Calculated properties

1. Ta3RuSe8 in Imm2, No. 44: r2SCAN+rVV10 enthalpy of formation -0.82 eV atom⁻¹
2. Sn3ZnIr4Y2 in P-4m2, No. 115: DFT-r2SCAN first-neighbor distance r(Ir–Sn) 2.56 Å, first-neighbor distance r(Ir–Zn) 2.61 Å, first-neighbor distance r(Y–Ir) 3.25 Å
3. ZnAgY in C2/m, No. 12: DFT-r2SCAN Im ε_inter at ħω = 3 eV 6.5, Im ε_inter at ħω = 5 eV 7.0
4. SnCeNa2Cl8 in P2/m, No. 10: DFT-HSE06 calculated minimum direct band gap 2.44 eV
5. Y3Cu2Sn4 in C2/m: DFT-r2SCAN Y 4d projected DOS at the Fermi level (states/eV per Y atom) 0.76, Cu 3d projected DOS at the Fermi level (states/eV per Cu atom) 0.071, Sn 5s projected DOS at the Fermi level (states/eV per Sn atom) 0.021, Sn 5p projected DOS at the Fermi level (states/eV per Sn atom) 0.17
6. RbSbBrF3 in P-1, No. 2: DFT-r2SCAN electron band mass 0.98 m₀
7. RhTlRbCl6 in P312, No. 149: r2SCAN+rVV10 shifted to the HSE06 gap ordinary index no at 589 nm (E ⊥ c) 0.36, RI at 589 nm (along c) 1.97
8. Al2Ag2Te3S in C2, No. 5: r2SCAN+rVV10 shear modulus G 17.1 GPa, Young modulus 46.3 GPa, Poisson coefficient 0.35, theoretical density 5.14 g cm⁻³, bulk modulus B 51.4 GPa, universal anisotropy index A^U 0.96
9. Ni8SiB2 in C2/m, No. 12: DFT-r2SCAN absorption cross section per particle volume (C_abs/V) for a small sphere immersed in water, 400 to 700 nm 21 μm²/μm³, absorption cross section per particle volume (C_abs/V) for a small sphere immersed in water, 700 to 1350 nm 4.5 μm²/μm³
10. In3Pd4Sc2 in P-3m1, No. 164: DFT-r2SCAN electron occupation of the 5p subshell per indium atom 2.3, normalized first moment of the occupied In 5p projected density of states about EF -3.17 eV
11. Ca3BiP in C2/m: r2SCAN+rVV10 electron band mass 0.99 m₀
12. PtPdCl6 in C2/m, No. 12: r2SCAN+rVV10 mdh* 3.9 m₀, Nv at 300 K 1.9e+20 per cm³, valence-band separation Ev1 − Ev2 0.42 eV
13. NiIrF6 in P-31c: DFT-HSE06 calculated minimum direct band gap 2.03 eV
14. NaAcOsO6 in P312: DFT-r2SCAN electron band mass 1.20 m₀
15. Mn2Rb3Br8 in R-3m, No. 166: DFT-r2SCAN Curie–Weiss temperature 180 K
16. Ga2Ti2Sc in P4/mbm, No. 127: DFT-r2SCAN Drude plasma frequency 1.74 eV, square root of the mean-square Fermi velocity 1.46 ×10⁵ m/s, figure of merit ρ0λ 26.7 ×10⁻¹⁶ Ω m², minimum plasma frequency 1.44 eV, largest principal plasma frequency 2.23 eV, ρλ product along the best axis 20.2 ×10⁻¹⁶ Ω m²
17. C11H14N2OS in P-1: DFT-HSE06 calculated band gap 4.18 eV
18. Sn3AlCa4 in I4/mcm, No. 140: DFT-r2SCAN resistivity–mean free path product along the worst axis 137 ×10⁻¹⁶ Ω m²
19. Fe3Ge2 in P-6m2: DFT-r2SCAN saturation magnetization 1.19 T, spin polarisation P(EF) -34 %; vs experimental value: Fe1.5Ge (alloy, Ni2In type, P63/mmc): saturation moment per atom = 0.84 μB
20. Mn16GeC4 in C2/m: DFT-r2SCAN Mn 3d projected DOS at the Fermi level (states/eV per Mn atom) 0.43, Ge 4s projected DOS at the Fermi level (states/eV per Ge atom) 0.013, Ge 4p projected DOS at the Fermi level (states/eV per Ge atom) 0.18, C 2p projected DOS at the Fermi level (states/eV per C atom) 0.085
21. LaC2AtO6 in C2/c, No. 15: r2SCAN shifted to the HSE06 gap n∞ 1.87, electronic dielectric constant 3.48, real part of the complex refractive index at 589 nm 1.91, birefringence Δn at long wavelengths 0.260, double refraction for 589 nm light 0.292, νd 29
22. Bi2Pd8Sb in Immm, No. 71: DFT-r2SCAN absorption cross section per particle volume (C_abs/V) for a small sphere immersed in water, 400 to 700 nm 19 μm²/μm³, absorption cross section per particle volume (C_abs/V) for a small sphere immersed in water, 700 to 1350 nm 5.2 μm²/μm³
23. BaSrBiMgO6 in F-43m: DFT-r2SCAN Drude plasma frequency 1.52 eV, square root of the mean-square Fermi velocity 1.46 ×10⁵ m/s, figure of merit ρ0λ 35.9 ×10⁻¹⁶ Ω m², transport spin polarization Pt -100 %
24. OsMg2BaH8 in P42/mmc, No. 131: DFT-r2SCAN band gap pressure coefficient 23.2 meV/GPa, calculated slope of Eg versus the natural logarithm of volume -1.32 eV, calculated direct band gap deformation potential ∂Eg,dir/∂ln V -1.33 eV, bulk modulus B 56.7 GPa
25. Ti2Sc2O5S2 in I4/mmm, No. 139: DFT-r2SCAN avg. Bader charge (Sc) 1.98 e, avg. Bader charge (Ti) 2.33 e, avg. Bader charge (O) -1.24 e, avg. Bader charge (S) -1.21 e
26. Ac2MnFeO6 in Cmmm: r2SCAN+U shifted to the HSE06 gap refractive index for 589 nm light polarised parallel to the a-axis 2.42, b-axis refractive index at 589 nm 2.37, RI at 589 nm (along c) 2.36
27. AgCuCdSiSe4 in I-4: r2SCAN shifted to the HSE06 gap calculated absorption onset energy minus bandgap 0.04 eV, direct optical absorption onset E_onset at 10 μm⁻¹ 2.64 eV, direct contribution to the absorption coefficient at 589 nm 5.0 per μm, maximum theoretical PV efficiency for a 0.5-micrometer-thick absorber (direct absorption only) 31.0 %
28. Cd2(OH)3Cl in Pnma: DFT-r2SCAN band gap pressure coefficient 7.3 meV/GPa, calculated slope of Eg versus the natural logarithm of volume -0.26 eV, calculated direct band gap deformation potential ∂Eg,dir/∂ln V -0.26 eV, bulk modulus B 36.2 GPa
29. Y2NiIr2 in Immm, 193Ir Mössbauer spectrum: DFT-r2SCAN Ir isomer shift relative to Ir metal 1.83 mm/s
30. In4Pd2RhCa in R-3m, No. 166: DFT-r2SCAN electronic density of states at the Fermi level N(EF) 0.42 per eV per atom
31. Sn2Cu2ZrSc in P3m1, No. 156: DFT-r2SCAN magnitude of e²qQ/h at the Zr site 23.7 MHz, maximum zirconium nuclear quadrupole resonance (NQR) frequency 7.11 MHz
32. O′3-type Co2Na3SbO6: DFT-HSE06 calculated minimum direct band gap 3.19 eV, calculated SOC-corrected band gap 2.99 eV